With r2SCAN ΔSCF on r2SCAN+rVV10 geometries, we obtain for a surface Ga atom (bonded to 3 As, and to Cl of the adsorbate; 0.2 Å below the adsorbate-free surface's top heavy atom) beside reacted SiHCl3 (split into Cl2HSi (on As) and Cl (on Ga)) on clean (110)-oriented GaAs surface (at a coverage of 0.74/nm²) (remark: its lab check passed, but had no case like this; other products may be lower) a Ga 2p3/2 chemical shift referenced to the substrate's own Ga 2p3/2 line of 0.16 eV, a Ga 2p3/2 initial-state shift vs. the substrate line of -0.21 eV and a final-state relaxation term in BE(Ga 2p3/2) − BE(substrate Ga 2p3/2) of 0.37 eV.